DFT results

crystal & case & method & remark & result \\
\hline
an O dangling bond (backed by one Al) near the interface of amorphous Al2O3 on monolayer MoS2 & 0.9 Å into the amorphous Al2O3 from interface 2, total charge 0, reaction: O-H + H′2 → O-H′ + HH′ & HISS & one path at one site in one model; not checked against measurements & energy of the reaction's starting structure, taking the isolated uncharged passivated site plus H2 in vacuum as zero 0.16 eV; TS energy vs. isolated neutral passivated site + H2(g) 1.96 eV; relative energy of the final state (zero = neutral passivated site alone + H2 gas) 0.16 eV \\
O dangling bond (backed by two Al) near the interface of amorphous Al2O3 on monolayer WSe2 & 1.3 Å into the amorphous Al2O3 from interface 1, total charge 0, reaction: O-H + H′2 → O-H′ + HH′ & RPBE & one path at one site in one model; not checked against measurements & energy of the reaction's starting structure, taking the isolated uncharged passivated site plus H2 in vacuum as zero 0.79 eV; TS energy vs. isolated neutral passivated site + H2(g) 1.60 eV; relative energy of the final state (zero = neutral passivated site alone + H2 gas) 0.79 eV \\
Ge•(Si₂Ge) dangling bond near the relaxed Si0.25Ge0.75(001)/SiO2 boundary & 0.9 Å into the Si0.25Ge0.75 from interface 1, total charge 0, reaction: Ge-H + H′2 → Ge-H′ + HH′ & HISS & one path at one site in one model; the same calculation in HSE06 missed its lab check & energy of the reaction's starting structure, taking the isolated uncharged passivated site plus H2 in vacuum as zero 0.03 eV; TS energy vs. isolated neutral passivated site + H2(g) 3.26 eV \\